Computed values

When aluminum impurity atoms dissolved in RuSi (#221) (chemical-potential range limited by precipitation of the pure elements or by vacancies forming spontaneously, without other compounds as competing phases) is calculated with RPBE on r²SCAN geometries (remark: the same calculation in r2SCAN missed its lab check; may not be converged with the cell's size; this route is in doubt), the Q (V_Ru mechanism, equilibrium, Ru-rich, from the most stable site) is 7.59 eV and the Si-rich equilibrium activation enthalpy of diffusion via V_Ru, with its most stable site as the zero of energy is 6.18 eV.